Compound & Space group & Functional & Elastic constant (C11) [GPa] & Elastic constant (C12) [GPa] & Elastic constant (C13) [GPa] & Elastic constant (C22) [GPa] & Elastic constant (C23) [GPa] & Elastic constant (C33) [GPa] \\
\hline
V$_{2}$RhPd$_{3}$ & Pmm2, #25 & DFT-r2SCAN & 333 & 149 & 85.3 & 270 & 190 & 287 \\